Compound  Space group  System  Functional  Remark  Result
Ra<sub>2</sub>MgF<sub>6</sub>  #139  -  SOGGA  -  mean electron effective mass 0.40 electron masses
stannite Cu<sub>2</sub>ZnSiTe<sub>4</sub>  #121  Re on the Cu site, 1 out of 10  DFT-r2SCAN  doubtful  substitution energy 3.89 eV
Bi<sub>2</sub>Se<sub>2</sub>Te  #160  nanosheet, layer number N = 1  r2SCAN+D3(BJ)  -  cleavage energy 0.33 J/m²
CsAcS<sub>2</sub>  #160  -  DFT-HSE06  -  lattice constant a 4.449 Å; lattice constant c 24.64 Å; density 5.003 g/cm³; mean distance to the nearest neighbour 3.148 Å; shortest distance between two atoms 3.008 Å
WRh<sub>5</sub>  #38  (0 1 0)-oriented surface, 8.2 Å thin film  DFT-r2SCAN  -  density of states within about 0.2 eV of the Fermi level 1.222 states/eV per atom
ordered MnSi<sub>0.75</sub>Ge<sub>0.25</sub>  #146  -  DFT-HSE06  -  net magnetic moment 1.13 μB per atom
YHfP2  R-3m  -  PET-MAD-S 1.6 (machine-learned potential)  -  lowest optical phonon at the zone centre (negative if imaginary) 116.0 cm⁻¹
MoWTl<sub>2</sub>O<sub>8</sub>  #71  -  AM05  -  density of states within about 0.4 eV of the Fermi level 0.319 states/eV per atom; energy of mixing from MoTlO4 and WTlO4 in the Cmmm structure -4.112 meV/atom
Ru<sub>2</sub>Co<sub>2</sub>NiSi<sub>10</sub>  #12  -  PET-OMat-S (machine-learned potential)  -  formation energy -0.38 eV per atom
Ca<sub>2</sub>Ti<sub>3</sub>O<sub>8</sub>  #12  (1 1 0)-oriented surface, 10.4 Å thin film  BEEF-vdW  -  calculated smallest direct gap 3.040 eV
ZrRh<sub>5</sub>In<sub>4</sub>  #123  (1 1 0)-oriented surface, 6.9 Å thin film  DFT-PBEsol  -  work function 4.67 eV
AlB2-type MgB2  P6/mmm  Ru substituting for Mg, 1 in 18  DFT-HSE06  doubtful: it includes the strain energy of another functional's geometry  substitution energy -1.06 eV
In<sub>2</sub>Al  #15  -  DFT-r2SCAN  -  lattice constant a 8.914 Å; lattice constant b 7.035 Å; lattice constant c 5.660 Å; density 6.085 g/cm³; mean distance to the nearest neighbour 2.935 Å; β of the conventional cell 127.9 °
ordered Ge<sub>0.75</sub>Si<sub>0.25</sub>  #51  C on the Ge site (site 1 of 3), 1 out of 24  DFT-r2SCAN  -  substitution energy 2.23 eV
Ta5W3  P4/mmm  neutral Ta vacancy (site 1 of 3), 32-atom cell, Ta-rich  PET-OMat-S (machine-learned potential)  -  formation energy 5.06 eV
BaSrCuAsO  #6  -  MACE-MPA-0 (machine-learned potential)  -  shear modulus (Hill average) 29.43 GPa; Young's modulus (Hill average) 74.38 GPa; highest zone-centre vibration of the computed cell 394.7 cm⁻¹; energy of mixing from Ba2CuAsO and Sr2CuAsO in the P21/m structure 10.69 meV/atom; Poisson's ratio (Hill average) 0.264; longitudinal speed of sound in a polycrystal 4.103 km/s
TaPt<sub>2</sub>  #62  (0 0 1)-oriented surface, 12.8 Å thin film  DFT-PBEsol  -  calculated band gap 0.00 eV
Sr<sub>2</sub>Ag<sub>3</sub>ZnAl<sub>4</sub>  #115  Pb on the Al site (site 1 of 3), 6.25% Pb doping  DFT-PBEsol  -  lattice constant a 4.440 Å; lattice constant c 10.89 Å; mean distance from the doped site to its 4 nearest neighbours 2.811 Å; change in volume per atom 1.512 %
AuAg<sub>4</sub>In  #12  (1 0 0)-oriented surface, 17.3 Å thin film  r2SCAN+SOC  doubtful: the k-mesh, or the interpolation on it, may be too coarse  work function 4.12 eV
Ti<sub>2</sub>VMoC<sub>4</sub>  #160  (11-20)-oriented surface, 7.5 Å thin film  DFT-r2SCAN  -  mean distance to the nearest neighbour 2.011 Å; distance between the film's outermost nuclei 6.189 Å; shortest distance between two atoms 1.907 Å
V<sub>2</sub>Ru<sub>3</sub>Ge<sub>2</sub>  #160  (11-20)-oriented surface, 6.2 Å thin film  DFT-HSE06  -  density of states within about 0.2 eV of the Fermi level 0.246 states/eV per atom
CaLaZnIn  -  (110) thin film, thickness ≈ 8 Å, Eu substituted for the outermost Ca  DFT-PBEsol  -  calculated band gap 0.00 eV
ZrPt<sub>2</sub>Se<sub>5</sub>Te  #8  nanosheet, 3-layer stack  DFT (LDA)  doubtful  electron affinity 4.73 eV
AgCu<sub>2</sub>Al  #59  (0 0 1)-oriented surface, 14.0 Å thin film  DFT-r2SCAN  -  surface energy 1.08 J/m²